First-principles data

Task: estimate the r²SCAN with HSE06 band edges result for the point defect Mo_Nb in triclinic Nb2O5 (P1) (Wyck. 1a, frac. coords. 0.71 0.47 0.0) (remark: further charges may be stable).
Answer: donor level (+1/0) below Ec 0.46 eV

Q: What does r²SCAN + spin-orbit coupling give for tetragonal CrMn2NiN (P-4m2)?
A: The chromium orbital moment m_orb for S ∥ c is -0.002 μ_B, the manganese orbital moment m_orb for S ∥ c is 0.005 μ_B, the Cr orbital moment for magnetization along the a axis is -0.010 μ_B and the Mn orbital moment for magnetization along the a axis is 0.011 μ_B.